Computed values

Ba-doped antipolar orthorhombic Pbca Hf₀.₅Zr₀.₅O₂ with 6.25% Ba on the cation sites and 3.12% charge-compensating O vacancies on the O sites, Hf₁₅Zr₁₅Ba₂O₆₂ SQS supercell, one configuration, matched to the polar phase's (111) plane at +2% biaxial strain, own lowest-energy orientation by r²SCAN+rVV10 => effective number of nearest neighbors of Ba 7.4, mean bond length of barium atoms 2.655 Å, effective number of nearest neighbors of Hf 6.5, mean bond length of hafnium atoms 2.137 Å, effective number of nearest neighbors of Zr 6.4, mean bond length of zirconium atoms 2.151 Å